- the gas-phase reaction GaH2(OiPr) → GaH2(OH) + propene: ωB97M(2)//PBE0-D3(BJ) (remark: not checked against measurements) ΔrH(298 K) 61.2 kJ mol⁻¹
- amorphous HfO2 layer between (001)-oriented TiN electrodes with an additional 5.2 oxygen atoms per square nanometre, added F atom (bonded to 4 Ti at 2.23 to 2.31 Å; in the electrode's outer plane) at F on N's site (in the electrode's outer plane) in a stack: r2SCAN ΔSCF (remark: atoms' shifts narrowly missed their lab check; one small model of the interface; the stack has a lower, rebuilt form; includes a wider rearrangement of the stack; atoms move off their sites; the oxide's binding energies are probably too high) F 1s core-level binding energy referenced to E_F and calibrated against one experimental peak 685.47 eV
- methylated a-SiO2 (SiOCH model) with 2.8 Si-CH3 and 1.4 OH per nm², reaction O-H* + Ru(cymene)(chd) → O-Ru(chd)(cymene·H)* (Ru(cymene)(chd) = (1,3-cyclohexadiene)(p-cymene)ruthenium) at a full inhibitor layer of acetic acid (bound by AcOH + OH* → C2H3O2* + H2O; 0.7 per nm²), 1.45 nm² cell: r2SCAN+rVV10 (remark: an unconfirmed saddle; one patch of a glass that a learned potential made; the slab may have a lower form) d(H–C) of the reacting pair at the TS 1.28 Å, d(Ru–O) of the reacting pair at the TS 2.06 Å, d(O–H) of the reacting pair at the TS 1.36 Å, d(Ru–C) of the reacting pair at the TS 3.25 Å
- amorphous indium gallium zinc oxide (In:Ga:Zn = 1:3:2 in atomic ratio) with interstitial hydrogen, charge +1, as a hydroxyl whose O is bonded to Zn at 2.00 Å, Zn at 2.06 Å, In at 2.26 Å, with the next O 1.54 Å from H: r2SCAN meta-GGA (remark: a learned potential made the glass; this method's wavenumbers just missed their lab check) harmonic O–H bond-stretching wavenumber 2983 cm^-1, O–H bond length 1.000 Å, Q_B(H) 0.62 e
- otherwise H-covered Si(110), gain peak (mostly the Si-H stretch of SiH2 bonded to two Si) in the infrared difference spectrum (after less before, reacting groups only, field normal to the surface, 20 cm-1 line width) of the step Si2H6(g) → Si2H5* + H* (at two bonded surface atoms (bare Si and bare Si)), 1.3 nm² cell: r2SCAN+rVV10 (remark: the product may have lower forms) harmonic frequency 2153 cm^-1
- cyclic C(CH2)CHCHCHCH adsorbed on the Ir(111) surface: RPBE//rev-vdW-DF2 (remark: the same calculation in rev-vdW-DF2 missed its lab check on binding energies) ΔG_ads (harmonic approximation, 200 °C, 10 Pa) -0.47 eV, ΔG_ads (harmonic approximation, 300 °C, 10 Pa) -0.17 eV, ΔG_ads (harmonic approximation, 400 °C, 10 Pa) 0.13 eV
- the reaction SiH2OH* → SiHOH* + H* on Mo(111): harmonic transition-state theory on r2SCAN+rVV10//rev-vdW-DF2 (remark: the same calculation in rev-vdW-DF2 missed its lab check on barriers) log10(k_1/s⁻¹), forward step, T = 200 °C 11.0, log10(k_1/s⁻¹), forward step, T = 300 °C 11.4, log10(k_1/s⁻¹), forward step, T = 400 °C 11.6, lg(k_rev/s⁻¹) at 300 °C, site-normalised, unit coverages 9.1
- reaction AlH3(N(CH3)3)* → AlH3* + N(CH3)3* on Al/Ni-terminated NiAl(110) precovered with 22.4 Ni per nm², 0.94 nm² cell: harmonic transition-state theory on r2SCAN+rVV10//rev-vdW-DF2 (remark: the same calculation in rev-vdW-DF2 missed its lab check on clean surfaces' barriers; a bond is so stretched that an adsorbate may be little more than its pieces; may include the slab's own magnetism; an adsorbed state may be short-lived; it may split as it lands; the barrier may be far too high, as the path may not begin at the reactant's lowest pose; only an estimate, as no saddle converged; may be too fast, as any rise to the separated fragments isn't counted) log10(k_1/s⁻¹), forward step, T = 200 °C 1.3, log10(k_1/s⁻¹), forward step, T = 300 °C 3.3, log10(k_1/s⁻¹), forward step, T = 400 °C 4.8
- clean (111) facet of Cu, reaction SiH3(NSi2H6) → SiH2(NSi2H6)* + H*, 0.88 nm² cell: optB88-vdW//r2SCAN+rVV10 (remark: not checked against measurements) reaction energy before product desorption, relative to the separated reactants, with the surface annealed -0.78 eV
- Cs/1H-MoSe2 monolayer with one upper-face Se monovacancy (one Cs atom, no substrate): r2SCAN+rVV10 (remark: this method missed its lab check) maximum binding energy over all sites, relative to the free atom (positive = bound) 3.04 eV, E_TS (through-sheet penetration, free atom = 0) 6.63 eV, lowest-energy-site energy with respect to bulk cesium -2.27 eV, transition-state energy for passing through the sheet, relative to bulk Cs 7.41 eV, energy relative to an adatom on the pristine sheet at its deepest site -1.21 eV, relative energy of the pass-through transition state (zero: adatom on pristine sheet) 8.46 eV
- second intermediate in the aqueous cleavage of the Si-O bond of C6H18O3Si3 (SMILES C[Si]1(C)O[Si](C)(C)[O:2][Si:1](C)(C)O1, between its mapped atoms) by acid hydrolysis with H3O⁺, 3 further explicit waters, etchant at 1 mol/L, associative path; at this point: adduct: B3LYP-D4/C-PCM length of the Si–O bond to the leaving group 2.032 Å
- Al5Mo (R-3c, No. 167), randomly distributed Al vacancies, 6.2 per 100 lattice sites, or 8% of the Al sites, atoms at rest, averaged over directions: PBEsol + Kubo-Greenwood (remark: not checked against measurements; many defects may have changed form on relaxing) ρ_0 121 μΩ·cm, ρ_res/c (c = defect concentration) 19 μΩ cm per % of sites
- Si-Br cleavage in SiH(SiH3)2-Br by F⁻ (halogen-etched Si cluster model, aqueous), 3 further explicit waters, etchant at 1 mol/L, associative path: LC-ωPBE-D3(BJ)/SMD//B3LYP-D4 (remark: this method missed its lab check) Gibbs energy change ΔG for forming the prereaction complex from the separated reactants at 25 °C 34.9 kJ mol⁻¹, ΔG(INT) vs. separated reactants (adduct, 25 °C) -31.3 kJ mol⁻¹, ΔG of the product complex vs. separated reactants (25 °C) -39.6 kJ mol⁻¹
- Ti5Si3 (P63/mcm), Ti vacancy, site of multiplicity 4 and symmetry 3.2: PBEsol + dilute-defect thermodynamics with r2SCAN vibrations (remark: the same calculation in r2SCAN missed its lab check on diffusion in compounds) log₁₀ of the thermal-equilibrium defect concentration per lattice site at 400 °C at exact stoichiometry -20.4, log₁₀ of the thermal-equilibrium defect concentration per lattice site at 400 °C for an 0.2 at.% Si excess -15.6, log₁₀ of the thermal-equilibrium defect concentration per lattice site at 400 °C for an 0.2 at.% Ti excess -23.4
- gas-phase reaction B(tBu)3 → BH(tBu)2 + Me2C=CH2: PBE0-D3(BJ) (remark: the same calculation in ωB97M-V missed its lab check) enthalpy of activation, ΔH‡, at T = 298 K for one step 116.6 kJ mol⁻¹, ΔS^‡ for one step at 298 K, 1 bar -6 J/(mol K)
- SrAuCd (Pnma, No. 62), r2SCAN structure, axes b < a < c: LAK + Boltzmann transport with a constant mean free path (remark: the same calculation in r2SCAN missed its lab check) 295 K Hall concentration (unsigned, from the mean Hall coefficient) 6.32 ×10²² cm⁻³, μ_H/λ at 295 K (mean free path λ in nm) 0.519 cm²/(V s)
- BN (F-43m), interstitial Ru: DD-RSH-CAM (remark: a lower state may be missing; a charge may not be stable; this method missed its lab check on levels) PL FWHM (300 K, hole capture, initial charge +1) 0.74 eV
- gas-phase dissociative ionization e⁻ + SnH3(vinyl) → SnH3 + C2H3⁺ + 2 e⁻: B2GP-PLYP-D3(BJ)//ωB97X-D3(BJ) (remark: not checked against measurements) thermodynamic threshold energy at 0 K 11.82 eV
- Ni5Al3 (Cmmm, No. 65), Al interstitial, with the a axis shorter than b: DFT (PBEsol) (remark: not checked against measurements; its lowest form is Al on Ni's site plus Ni interstitial) effective E_f of the defect in stoichiometric material at 300 °C 3.94 eV, complex binding energy (> 0 is attractive) for Al on Ni's site and Ni interstitial 0.19 eV
- amorphous In-Ga oxide (In:Ga = 3:1), 108 O atoms, defect-free, quenched sample 4: r2SCAN meta-GGA (remark: not checked against measurements; a learned potential made the glass) O 1s XPS binding energy shift from the all-O average (initial-state approximation, mean of the 23 sites bonded to 2 In and 1 Ga) -0.13 eV, O 1s XPS binding energy shift from the all-O average (initial-state approximation, mean of the 5 sites bonded to 2 In and 2 Ga) 0.32 eV, average initial-state chemical shift in O 1s binding energy for the 17 sites that are 3-fold coordinated by indium, referenced to the mean over all oxygen sites -0.18 eV, O 1s XPS binding energy shift from the all-O average (initial-state approximation, mean of the 26 sites bonded to 3 In and 1 Ga) 0.15 eV, average initial-state chemical shift in O 1s binding energy for the 26 sites that are 4-fold coordinated by indium, referenced to the mean over all oxygen sites 0.05 eV, O 1s XPS binding energy shift from the all-O average (initial-state approximation, mean of the 9 sites bonded to 1 In and 2 Ga) -0.17 eV
- TiC (Fm-3m), B trapped at a vacancy of Ti, B next to 4 C, host C displaced off the lattice sites: RPBE on rescaled r2SCAN geometries (remark: not checked against measurements; the lone vacancy reconstructs, with host C displaced off the lattice sites) ZPE-uncorrected E_bind(B_i–vacancy) with attraction taken as positive 2.45 eV, zero-point-corrected vacancy binding energy E_bind of interstitial B (ZPE from r2SCAN, positive when binding is favorable) 2.47 eV
- gas-phase oxidative addition Rh(EtCp)(CO) + SiH4 → RhH(EtCp)(SiH3)(CO): PBE0-D3(BJ)//ωB97X-D3(BJ) (remark: the same calculation in ωB97M-V missed its lab check on transition metals' reaction enthalpies) reaction enthalpy ΔH_r (298 K) -210.7 kJ mol⁻¹
- clean (0001) facet of Ru, H2O adsorbed on a full inhibitor layer of benzaldehyde (bound by benzaldehyde → C7H5O* + ½ H2; 2.5 per nm²), 1.57 nm² cell: RPBE//r2SCAN+rVV10 (remark: r2SCAN+rVV10 missed its lab check on layers' densities and losses; includes a rearrangement of the surface) adsorption energy of the intact molecule, negative when bound 0.15 eV
- TS1 of Si(OSiH3)(OH)2-OSiH3 + H2O (Si–O scission, H2SO4-assisted, aqueous, SiO2 cluster model), 3 further explicit waters, etchant at 1 mol/L, its parts already together, associative path; at this point: Si-O forms: B3LYP-D4/C-PCM length of the Si–O bond to the leaving group 1.692 Å, magnitude of the imaginary frequency ν‡ 118 cm^-1, forming Si–O bond distance 2.273 Å, ∠(incoming group···central atom–leaving group) 179 degrees
- zinc(II) oxide, defect pair of a Cu substitutional on Zn and a Zn vacancy defect, charge 0, spin 3/2, about C1 symmetry, nucleus: Zn with 4 O at 1.94 to 2.01 Å, 4.57 Å from the atom with the most spin: r2SCAN on HSE06 geometries (remark: another electronic state than HSE06's; sensitive to the k-mesh; the isotropic part lacks core polarization) isotropic hyperfine coupling constant of ⁶⁷Zn -6.25 MHz, Zn-67 anisotropic HFCC A_dip (A∥ = A_iso + 2A_dip) -0.63 MHz
- gaseous Hf(NMe2)(OiPr), name: (dimethylamido)(isopropoxo)hafnium: ωB97M-V//ωB97X-D3(BJ) (remark: not checked against measurements) adiabatic ionization energy 5.93 eV
- amorphous InGaZnO4 with 6.9 OH per nm², Cl atom (bonded to Ga of the surface) of reacted SiH2Cl2 (split into ClH2Si (on O) and Cl (on Ga)), coverage 0.86 per nm²: r2SCAN ΔSCF on r2SCAN+rVV10 geometries (remark: not checked against measurements; one small patch, and a learned potential made the glass; the surface is metastable, as it has a lower form; other products may be lower) E_B(Cl 2p3/2) − E_B(Cl 2p3/2, Cl bonded to Si in SiH2Cl2 gas) -2.94 eV, initial-state contribution to the Cl 2p3/2 core-level shift relative to Cl bonded to Si in gas-phase SiH2Cl2 -1.60 eV, final-state effect on the Cl 2p3/2 core-electron binding energy shift from Cl bonded to Si in gaseous SiH2Cl2 -1.34 eV
- In-Zn-O in the amorphous phase (In:Zn at. ratio 5:1), In atom (neighbours O at 2.04, 2.10, 2.17, 2.25, 2.25 and 2.34 Å; nearest metal Zn at 2.98 Å; 3.95 Å from the defect) at an O vacancy holding two H (charge +1; as two H on metals; the missing O was bonded to 4 In and 1 Zn; nearest metals Zn at 1.9 Å, In at 2.4 Å, In at 2.6 Å, In at 2.8 Å and In at 2.8 Å): LAK on r2SCAN geometries (remark: a learned potential made the glass; the structure isn't a minimum in HSE06; this form is never the stable one in HSE06) spin-up minus spin-down s-electron count in the atomic PAW sphere -0.001 electrons, p contribution to the atom's net spin in its projector augmented-wave (PAW) sphere -0.001 electrons, local d spin magnetization in the PAW sphere 0.000 electrons
- amorphous Al2O3 surface with an OH density of 7.2 nm⁻², H2 adsorbed on a full inhibitor layer of pyrrole (bound by pyrrole + OH* → C4H4N* + H2O; 2.7 per nm²), 1.11 nm² cell: optB88-vdW//r2SCAN+rVV10 (remark: r2SCAN+rVV10 missed its lab check on layers' densities and losses; one patch of a glass that a learned potential made; the slab has a lower form) adsorption energy of the intact molecule, negative when bound -0.13 eV
- a free-standing (001) film of 6 cation layers cut from antipolar orthorhombic (Pbca) HfO2, indexed on a 10.0 × 5.2 × 5.0 Å cell, with 2 H2O taken up on each face per 52 Å² cell: one-shot HSE06 on r2SCAN+rVV10 orbitals and geometries (remark: this method missed its lab check; sensitive to the arrangement of H; the k-mesh can miss a band edge) ionization energy from the bulk VBM at the surface with the higher vacuum level 8.28 eV, ionisation energy from the bulk band edge (face with the lower vacuum level) 7.88 eV
- solid Os(C7H8)(C6H8) (C7H8 has SMILES Cc1ccccc1, C6H8 has SMILES C1=CCCC=C1), molecular crystal, space group P-1, 2 formula units per primitive cell, hypothetical packing copied from the Ru analogue: rev-vdW-DF2 (remark: this method missed its lab check on differences between like compounds; probably too high, as the crystal has no thermal expansion or disorder) ΔS_sub(298 K, 1 bar) 218 J/(mol K)
- pair of neutral O and Cs atoms in vacuum, lowest electronic state found, the interaction energy over the bare nuclei's repulsion: scalar-relativistic r2SCAN (remark: not checked against measurements) screening function χ at an internuclear separation of 0.5 Å 0.0685, screening function χ at an internuclear separation of 0.6 Å 0.0470, screening function χ at an internuclear separation of 0.7 Å 0.0335, screening function χ at an internuclear separation of 0.8 Å 0.0240, screening function χ at an internuclear separation of 0.9 Å 0.0167, screening function χ at an internuclear separation of 1 Å 0.0111